When RbO₄Br (Pnma) is calculated with PBEsol+D3(BJ) (remark: doubtful), the hole mass (harmonic mean over directions) is 6.361 m_e.
We ran r2SCAN on BaAgCuS₂ (Cmme) and found that its hole mass (harmonic mean over directions) is 0.690 m_e.
We ran SCAN+rVV10 on CsLiCdO₂ (P-1) (remark: doubtful) and found that its hole mass (harmonic mean over directions) is 2.598 m_e.
When Mg2TeS (Cm) is calculated with LDA (remark: doubtful), the hole mass (harmonic mean over directions) is 0.664 m_e.
When CdMn₂Br₆ (P-31m) is calculated with LDA (remark: doubtful), the hole mass (harmonic mean over directions) is 1.012 m_e.
We ran r2SCAN on Cu₄Mg₂SiGeSe₃S₅ (Cm) and found that its hole mass (harmonic mean over directions) is 0.557 m_e and its energy of mixing from Cu4Mg2SiGeS8 and Cu4Mg2SiGeSe8 in the Amm2 structure is 5.658 meV/atom.
We ran PBEsol on SrAs₂Se₃S (P1) (remark: doubtful) and found that its hole mass (harmonic mean over directions) is 0.854 m_e.
We ran HSE06 on CdBeZnHgTe4 (I-4) and found that its hole mass (harmonic mean over directions) is 0.229 m_e and its energy of mixing from CdZn2HgTe4 and CdBe2HgTe4 in the I-4 structure is 2.051 meV/atom.
When a sheet of Li2TeI6 (R-3) (1 layer) is calculated with rVV10, the hole mass (harmonic mean over directions) is 0.603 m_e.
We ran PBEsol on MgCd₂CuO₄ (Cmmm) (remark: doubtful: the gap is so narrow that the bands may be inverted) and found that its hole mass (harmonic mean over directions) is 1.318 m_e.
We ran r2SCAN on Mg₂Cd₄Se₃S₂Te (Cm) and found that its hole mass (harmonic mean over directions) is 0.413 m_e and its energy of mixing from Mg2Cd4Se5Te and Mg2Cd4S5Te in the Cm structure is -1.472 meV/atom.
When a 2D sheet of Mg₂VI₆ (C2/m) (N = 2 layers) is calculated with r²SCAN+rVV10, the hole mass (harmonic mean over directions) is 3.307 m_e and the largest spin moment on one atom is 2.790 μB.
When CdAt₂ (R-3m) is calculated with TASK, the hole mass (harmonic mean over directions) is 0.718 m_e.
When Ag₂CdSiS₃Te (Cm) is calculated with r2SCAN, the hole mass (harmonic mean over directions) is 0.771 m_e.
When Pb₆SSe₅ (C2/m) is calculated with LDA (remark: doubtful: the gap is so narrow that the bands may be inverted), the hole mass (harmonic mean over directions) is 0.102 m_e.
We ran PBEsol on Ga5NP4 (I-4) and found that its hole mass (harmonic mean over directions) is 0.251 m_e.